Computed values

formula; space group; case; method; remark; result
D022 TaNi3; I4/mmm; -; r2SCAN meta-GGA; -; "ab-plane electron-phonon resistivity at 300 K 8.826 micro-ohm cm; ρ_ph(300 K) along c 11.65 micro-ohm cm; λ_ep 0.158; average distance an electron travels between collisions at 300 K 14.63 nm"
Zn2SiO4; I-42m; -0.5% uniaxial strain along [001]; r2SCAN meta-GGA; -; "elastic strain energy 0.059 meV/atom; uniaxial stress σ (positive in tension) -0.227 GPa"
Cs3RbBr4; Cmmm; +1% uniaxial strain along [001]; r2SCAN meta-GGA; -; calculated band gap 4.85 eV
hcp Fe; P6_3/mmc, hexagonal; +0.75% shear strain between [0001] and [1-100]; GGA-PBEsol; -; "electronic density of states near the Fermi level (within about 0.2 eV) 1.177 states/eV per atom; average electron speed at the Fermi level 3.782 10⁵ m/s; elastic strain energy 0.325 meV/atom; σ_shear 1.415 GPa"
CrAu2O2; P-3m1, trigonal; on the lattice of Ag2CrO2; GGA-PBEsol; without LO-TO splitting; ω_max(Γ) 570 cm⁻¹
Ta2Cr2C3; C2/m, monoclinic; -; HISS; -; Debye temperature (elastic) 611.3 K
PtSiO3; C2/m; -; GGA-PBEsol; doubtful; reciprocal of the direction-averaged inverse hole effective mass 2.592 m_0
CdBeGe2P4; I-4, tetragonal; -; MS0; -; reciprocal of the direction-averaged inverse hole effective mass 0.272 m_0